crystal, symmetry, theory, remark, result
BaNiTeO6, "P312, #149", r²SCAN+U, -, shear modulus 48 GPa; Young's modulus 124 GPa
Ce3EuErN5, "P21/m, #11", DFT (r2SCAN), 4f moments left out; the magnetic order is undecided, net moment 0.84 μB/atom